Computed values

- MoO2Cl2 adsorbed on W(110)-(2×1)-O with 0.5 ML O in threefold hollows, coverage 0.88 × 10¹⁴ cm⁻², molecular state: rev-vdW-DF2 (remark: not checked against measurements; partly dissociated, with a bond stretched by over 18%; at best metastable, as a reacted form is lower in r2SCAN+rVV10) adsorption energy (negative if bound) -1.98 eV